Computed values

crystal & symmetry & case & functional & remark & result \\
\hline
monoclinic BiSb3Se6 & Cm & - & PBE+D3(BJ) & - & density ρ 6.504 g cm⁻³; average nearest-neighbour interatomic distance 2.830 angstrom; cell parameter a 18.93 angstrom; unit cell dimension b 4.052 angstrom; c lattice constant 7.030 angstrom; lattice angle β of the conventional cell 97.08 degrees \\
trigonal ordered Cd0.5Zn0.5Te & P3m1 & +1.6% [1-100] uniaxial strain, lateral dimensions fixed & HSE06@PBE & - & calculated minimum direct band gap 1.488 eV \\
InGaSeTe & P-6m2 & +3.6% uniaxial strain along [11-20], other dimensions held & PBE+D3(BJ) & - & lowest zone-center optical phonon frequency (negative if imaginary) 15.09 cm^-1 \\
monoclinic ordered Si0.5Ge0.25Sn0.25 & Pm & (010)-plane biaxial strain: +3% & GFN1-xTB (tight binding) & - & strain energy Es 14.07 meV atom⁻¹; average in-plane stress (tensile positive) 3.072 GPa \\
monoclinic Mo2TiHfSi8 & Pm & - & PET-OMAD-S (machine-learned potential) & - & V/N 14.3 Å³ per atom \\
trigonal Mo2V2Se3Te5 & P3m1 & - & rev-vdW-DF2 & - & density of states within about 0.4 eV of the Fermi energy 0.418 states/eV per atom; spin polarization near the Fermi level -19.90 %; maximum spin magnetic moment on a single atom 0.828 Bohr magnetons \\
orthorhombic Mo2Nb & Fmmm & - & LDA (VWN) & - & density of states within about 0.2 eV of the Fermi energy 0.555 states/eV per atom; mean magnitude of the group velocity on the Fermi surface 7.584 10⁵ m/s \\
cubic ordered Al0.75Ga0.25Sb & P-43m & (001)-plane biaxial strain: -2% & PET-OMAD-S (machine-learned potential) & - & strain energy Es 5.620 meV atom⁻¹; average in-plane stress (tensile positive) -1.594 GPa \\
triclinic GaAlIn2S6 & P1 & - & DFT (PBE) & doubtful & harmonic mean of the directional hole effective masses 0.831 m0 \\
GeSi3 & Cm & -1.5% uniaxial strain along [100] & Tersoff (force field) & - & V/N 20.5 Å³ per atom \\
rhombohedral Pt3FeZr2 & R-3m & +1.8% shear deformation between [0001] and [1-100] & DFT (PBEsol) & - & net magnetic moment μ 0.30 μB per atom \\
monoclinic Al2LaCsAs2 & Pm & - & DFT (PBE) & - & mean distance d_avg of the 5 nearest atoms from the Cs site 3.682 angstrom \\